Simulation summary

| Crystal | Symmetry | Functional | Computed E<sub>g</sub>^dir [eV] | experiment |
|---|---|---|---|---|
| WS4 | C2 | HSE | 1.87 | - |
| lanthanum magnesium titanate | Pmma | HSE | 4.50 | - |
| ordered SnBr<sub>1.75</sub>Cl<sub>0.25</sub> | Pm | HSE | 3.52 | - |
| alpha-magnesium chloride | R-3m | HSE | 6.97 | band gap = 9.2 eV |